DFT results

DFT (r2SCAN) predicts that CuPtSrGe2 (I-4m2) has an avg. Bader vol. (Sr) of 17.9 Å3, an avg. Bader vol. (Pt) of 23.9 Å3, an avg. Bader vol. (Cu) of 15.1 Å3 and an avg. Bader vol. (Ge) of 19.7 Å3.

hybrid DFT (HSE06) predicts that CsRh5Se8 (C2/m) has a theoretical Eg^dir of 1.29 eV and a theoretical electronic band gap Eg with SOC included of 0.79 eV.

DFT (r2SCAN) gives Tm5Pt4 (Pnma) a Tm 5d electron count per atom (filled states) of 2.0, a DOS-weighted average of E − EF over occupied Tm 5d states of -2.96 eV, a Pt 5d electron count per atom (filled states) of 9.0 and a DOS-weighted average of E − EF over occupied Pt 5d states of -3.80 eV.

r2SCAN+rVV10 predicts that NaCuScTe3 (P21/m) has a ΔHf of -0.9 eV per atom.

DFT (r2SCAN) gives GaScY (P-62m) a plasma frequency ωp of 2.17 eV, a vF,rms of 2.88 ×10⁵ m/s, a ρλ of 32.5 ×10⁻¹⁶ Ω m², a minimum plasma energy ħω_p of 1.76 eV, a Drude plasma energy (maximum over directions) of 2.81 eV and a ρλ along the most favorable axis of 18.6 ×10⁻¹⁶ Ω m².

r2SCAN+U+rVV10 gives CrLi5I8 (Cmmm) a G-modulus of 12.6 GPa, a Young's modulus (Y) of 31.1 GPa, a Poisson's ratio (μ) of 0.23, a theoretical density of 4.48 g/cm^3, a bulk modulus of 19.3 GPa and a Ranganathan–Ostoja-Starzewski anisotropy index of 0.07.

hybrid DFT (HSE06) predicts that BaLi2P4 (Fddd) has a theoretical band gap of 0.4 eV.

r2SCAN+rVV10 predicts that Au2Cs4HBr (P2/m) has a splitting of the top two valence bands of 0.80 eV.

DFT (r2SCAN) predicts that Ga2Rh3Ti (P4/mmm) has an atomic volume of 14 Å³ per atom.

DFT (r2SCAN) predicts that the 155Gd Mössbauer spectrum of Gd2NCl3 (Pbcn) has a Gd isomer shift relative to the SmPd3 source of 0.54 mm/s, a Gd Mössbauer quadrupole coupling constant e²qQ of 7.60 mm/s, a Vzz(Gd) of 17.3 ×10²¹ V/m² and an asymmetry parameter η of the Gd EFG tensor of 0.59.

r2SCAN+rVV10 predicts that C12H24Br2CaN6O7 (C2) has a splitting of the top two valence bands of 0.00 eV.

DFT (r2SCAN) gives Mn2Y2Ge2C (C2/m) a net spin moment of 0.0 μB per atom.

DFT (r2SCAN) predicts that Ga2Zn2Cu2Sc (C2/m) has a Vzz(Ga) of 3.23 ×10²¹ V/m², an asymmetry parameter η of the Ga EFG tensor of 0.29, a magnitude of CQ(Ga) of 13.3 MHz and a frequency of the uppermost Ga NQR line of 6.76 MHz.

DFT (r2SCAN) predicts that Al16Ir7Ca6 (Fm-3m) (remark: metallic, and in good metals electrons carry most of the heat) has a B/G of 1.62, a vl of 5.82 km s⁻¹, a shear sound velocity of 3.39 km s⁻¹, a vm of 3.76 km s⁻¹, a Debye temperature (ΘD) of 433 K and a κL,min of 1.0 W m⁻¹ K⁻¹.

r2SCAN+rVV10 gives La2GaBi4 (P-4m2) (remark: metallic, and in good metals electrons carry most of the heat) a B/G of 2.31, a vl of 3.07 km s⁻¹, a shear sound velocity of 1.61 km s⁻¹, a vm of 1.80 km s⁻¹, a Debye temperature (ΘD) of 171 K and a κL,min of 0.35 W m⁻¹ K⁻¹.

r2SCAN+U predicts that calcium ferrite (CaFe2O4) (Pmmn) has a Fe 3d electron count per atom (filled states) of 5.7, a centroid of the occupied Fe 3d PDOS (E_VBM = 0) of -6.03 eV, an O 2p electron count per atom (filled states) of 5.2 and a centroid of the occupied O 2p PDOS (E_VBM = 0) of -2.95 eV.

DFT (r2SCAN) gives Al2Cu4MgLa (R-3m) an average La Bader charge of 1.44 e, an average Mg Bader charge of 1.58 e, an average Cu Bader charge of -1.33 e and an average Al Bader charge of 1.16 e.

DFT (r2SCAN) gives Pt3CaB (P-6m2) an optical absorption per unit volume of a small spherical particle in water between 400 and 700 nm of 13 μm²/μm³ and an optical absorption per unit volume of a small spherical particle in water between 700 and 1350 nm of 3.6 μm²/μm³.

DFT (r2SCAN) gives Np2CdTl3O9 (P-3m1) a theoretical Eg^dir of 0.55 eV and a theoretical electronic band gap Eg with SOC included of 0.32 eV.

DFT (r2SCAN) predicts that ScZrAu2Zn2 (P-3m1) has a real dielectric function ε1(633 nm) of -1.2 and an imaginary permittivity ε″ at 633 nm of 18.

DFT (r2SCAN) gives SnPt12Mg3 (P4/mmm) an interband ε2 at 0.5 eV of 67, an interband ε2 at 0.75 eV of 49, an interband ε2 at 1 eV of 36, an interband ε2 at 1.25 eV of 31, an interband ε2 at 1.5 eV of 32 and an interband ε2 at 2 eV of 34.

DFT (r2SCAN) gives AcSiBO5 (P3_121) a ΔHf of -3.3 eV per atom.

DFT (r2SCAN) predicts that MnFeGe (P-62m) has a ρ × λ (worst axis) of 27.7 ×10⁻¹⁶ Ω m² and a transport spin polarization of 73 %.

DFT (r2SCAN) gives Al5Mg7La (Imm2) an optical absorption per unit volume of a small spherical particle in water between 400 and 700 nm of 9.9 μm²/μm³ and an optical absorption per unit volume of a small spherical particle in water between 700 and 1350 nm of 2.5 μm²/μm³.